r2SCAN gives an N vacancy near the interface of amorphous Al2O3 on amorphous Si3N4 (3.1 Å into the amorphous Si3N4 from interface 2, at a site bonded to 3 Si) (remark: one site in one model; one charge is only metastable; the glass itself may hold the carrier; not converged with the cell's size; the same calculation in HSE06 missed its lab check) a thermodynamic charge-state transition energy (+3/+1) measured from the valence band top of amorphous Si3N4 of -0.42 eV. HISS predicts that an N vacancy near the SiO2/Si3N4 interface (1.1 Å from interface 1 in a-SiO2, coordinated by 3 Si) (remark: one site in one model; the defect moves or rebonds away from this site; its rebonding leaves an atom further out short of a bond; not converged with the cell's size; the same calculation in HSE06 missed its lab check) has a thermodynamic charge-state transition energy (+1/0) measured from the valence band top of amorphous Si3N4 of 2.48 eV and a thermodynamic charge-state transition energy (0/-1) measured from the valence band top of amorphous Si3N4 of 3.63 eV.